Simulation summary

DFT (PBEsol) predicts that Ir (iridium) [No. 225] (under a constant hydrostatic tension of 2 GPa, in tension along [111], other stresses relaxed, stress and strain counted from the hydrostatic state) (remark: not checked against measurements; in r2SCAN an instability sets in before the peak) has a tensile σ_ideal (first true-stress peak) of 50.4 GPa and an engineering strain at the peak of the tensile stress–strain curve of 17.5 %.

r2SCAN+rVV10 predicts that substitutional Au on the W site in freestanding 2H-WSe2 monolayer (remark: such values missed their lab check) has a (-1/-2) double acceptor level above the valence band of 2.05 eV, a (-1/-2) double acceptor level below the conduction band of -0.35 eV and a defect level ε(-1/-2) with respect to the vacuum level of -3.29 eV.

r2SCAN meta-GGA predicts that an extra Sc atom in amorphous SiO2 (Fermi level at mid-gap) (remark: not checked against measurements; a learned potential made the glass) has a thermodynamically stable charge state of 1 e.

rev-vdW-DF2 gives the reaction 3 MoO2F2(g) + 4 CO(g) → Mo(s) + 2 MoOF3(g) + 4 CO2(g) (remark: this method missed its lab check, putting depositions too far uphill) a ΔE_rxn (electronic) of -1.66 eV, a free energy change of the reaction at 200 °C, 1 bar of each gas of -0.60 eV, a free energy change of the reaction at 300 °C, 1 bar of each gas of -0.44 eV and a free energy change of the reaction at 400 °C, 1 bar of each gas of -0.28 eV.

PBEsol (partly with r2SCAN force constants) + T-matrix predicts that a Hf substitutional (Hf_Si) in Si (silicon) (neutral, Hf relaxed off the site) (remark: not checked against measurements; from a small supercell, whose images affect the defect strongly) has a ν_res for phonon scattering of 1.7 THz.

r2SCAN + T-matrix and Boltzmann transport gives Sb on Mg's site in MgO [Fm-3m] (charge +1, no free-carrier scattering, 1e20 defects/cm³) (remark: this method missed its lab check on dopants that give free carriers; the defect's scattering is probably a little low) an avg. phonon-defect scattering rate (ΔIFC only, f = 2 THz) of 0.15 ns⁻¹, an avg. phonon-defect scattering rate (ΔIFC only, f = 3 THz) of 1.1 ns⁻¹, an avg. phonon-defect scattering rate (ΔIFC only, f = 4 THz) of 5.3 ns⁻¹, an avg. phonon-defect scattering rate (ΔIFC only, f = 6 THz) of 80 ns⁻¹, an avg. phonon-defect scattering rate (ΔIFC only, f = 8 THz) of 140 ns⁻¹ and an avg. phonon-defect scattering rate (ΔIFC only, f = 12 THz) of 190 ns⁻¹.

r2SCAN + T-matrix and Boltzmann transport predicts that W on Al's site in zinc-blende AlAs [F-43m] (charge +1, 2 unpaired electrons, no free-carrier scattering, 1e20 defects/cm³) (remark: this method missed its lab check on dopants that give free carriers; the defect's scattering is probably a little low; leaves out scattering by the defect's spin or reorientation) has a lattice thermal conductivity at 300 K with defect scattering from force-constant changes only of 68.8 W/m-K.

HSE06 on r2SCAN geometries gives an O atom (bonded to 2 In, 1 Ga and 1 Zn; 3.47 Å from the defect) at an O vacancy holding one H (charge -1; as H on metal; the missing O was bonded to 2 In, 1 Ga and 1 Zn; nearest metals Ga at 2.0 Å, In at 2.2 Å, In at 2.2 Å, Zn at 2.3 Å and In at 3.4 Å) in amorphous In-Ga-Zn oxide (In:Ga:Zn = 5:1:3) (remark: such values missed their lab check; a learned potential made the glass; it may ionize in a larger cell; metals trap two of the electrons, and in HSE06 such forms are almost never as stable as charge +1) a ¹⁷O C_Q of 3.60 MHz.